Computed values

compound	space group	theory	lowest optical phonon at the zone centre (negative if imaginary) [cm⁻¹]
molybdenum phosphide	P6₃/mmc, #194	r2SCAN	119.3